Simulation summary

At the transition-state theory on HSE06-D3(BJ)//r2SCAN+rVV10 with a ωB97M-V cluster correction level, the reaction Si-H* + MoO2Cl2 → Si-Cl* + MoHO2Cl (ligand's swap with surface hydrogen) on Si(100) (2×1) surface with two H per dimer, one on each dimer atom (1.18 nm² cell) (remark: not checked against measurements) shows a log₁₀ of the rate of crossing the barrier from the gas, per free site, in s⁻¹, at p = 1 Torr and T = 100 °C of -6.3, a log₁₀ of the rate of crossing the barrier from the gas, per free site, in s⁻¹, at p = 1 Torr and T = 200 °C of -4.8, a log₁₀ of the rate of crossing the barrier from the gas, per free site, in s⁻¹, at p = 1 Torr and T = 300 °C of -3.9, a log₁₀ of the rate of crossing the barrier from the gas, per free site, in s⁻¹, at p = 1 Torr and T = 400 °C of -3.2, a log k (base 10, s⁻¹) referenced to the adsorbed state, T = 100 °C of -1.8 and a log k (base 10, s⁻¹) referenced to the adsorbed state, T = 200 °C of 1.2.

According to transition-state theory on HSE06-D3(BJ)//r2SCAN+rVV10, the etch step (*O)Si(OH)3 + HF(g) → *OH + SiF(OH)3(g) (HF breaking the last Si-O back bond; once the site has reacted with 2 H2O) on amorphous SiO2 with 4.1 OH per nm² (at the Si that starts bonded to O at 1.61, O at 1.61, O at 1.63 and O at 1.65 Å, whose 1.63 Å bond breaks, 1.45 nm² cell) (remark: r2SCAN+rVV10 missed its lab check on barriers; one patch of a glass that a learned potential made; one site of one small amorphous model; the surface is metastable, as it has a lower form) has a base-10 logarithm of the reaction rate in s⁻¹ per unoccupied site, starting from the gaseous reactant at 1 Torr and 250 °C of -7.1, a base-10 logarithm of the reaction rate in s⁻¹ per unoccupied site, starting from the gaseous reactant at 1 Torr and 600 °C of -3.4, a decadic logarithm of the barrier-crossing rate constant in s⁻¹ from the adsorbed state at 25 °C of -14.2, a decadic logarithm of the barrier-crossing rate constant in s⁻¹ from the adsorbed state at 250 °C of -3.1 and a decadic logarithm of the barrier-crossing rate constant in s⁻¹ from the adsorbed state at 600 °C of 2.8.